r²SCAN+rVV10 predicts that the etch step (*N)2(*NH)SiF + HCl(g) → (*N)2SiClF···*NH2 (HCl adding across the Si-N back bond (to *NH)) on a-Si3N4 with 4.3 NH2/nm² and 4.3 NH/nm² (Si site, starting neighbours F 1.61 Å, N 1.70 Å, N 1.78 Å, N 1.82 Å, 1.16 nm² surface cell) (remark: this method missed its lab check on barriers; a barrierless path may exist; a higher saddle may lie on the way; its edge-sharing tetrahedra may be unusually reactive; one patch of a glass that a learned potential made; one site of one small amorphous model; other bonds change too; the surface is metastable, as it has a lower form) has a transition-state energy (relative to the separated reactants) of 0.20 eV and a reverse barrier of 2.56 eV.
rev-vdW-DF2//r²SCAN+rVV10 gives the reaction O-La(iPrCp)2* + O3 → O-La(iPrCp)(iPrCpO3)* (oxidant's insertion; following O-H* + La(iPrCp)3 → O-La(iPrCp)2* + iPrCpH; the grafted La is bonded to two O and two OH of the surface) on hydroxylated α-cristobalite SiO2(101) with 4.9 single silanols per nm² (1.63 nm² surface cell) (remark: not checked against measurements; a barrierless path may exist; a higher saddle may lie on the way; one determinant describes ozone poorly; the reference surface relaxed to a lower form) a transition-state energy (relative to the separated reactants) of 0.00 eV.
r²SCAN+rVV10 predicts that the reaction Ge-Ge + HF → Ge-F + H-Ge of one molecule with one Ge-Ge bond in glassy GeSe (at one 2.5 Å bond picked for a low product, with the attacked Ge bonded to 3 Se and 1 Ge, and the leaving Ge to 4 Ge at angles of 82°, 107° and 112° to the bond) (remark: barely checked against measurements; a learned potential made the glass; probably about 0.2 eV too low, to judge by coupled cluster on molecules) has a transition-state energy (relative to the free gas and the empty glass) of 1.22 eV and an activation barrier (from the molecule's lowest state beside the bond) of 1.17 eV.
rev-vdW-DF2 on r²SCAN+rVV10 geometries gives the reaction Al-O + H2O → Al-OH + H-O of one molecule with one Al-O bond in glassy LaAlO3 (single representative site, bond length 1.75 Å, nearest neighbors 4 O for the attacked Al and 2 Al and 2 La for the leaving O, whose other bonds lie at 85°, 121° and 126° to the breaking bond) (remark: barely checked against measurements; a learned potential made the glass; other bonds change too; probably about 0.2 eV too low, to judge by coupled cluster on molecules; the search is unsure in glasses with a metal) a transition-state energy (relative to the free gas and the empty glass) of 1.22 eV.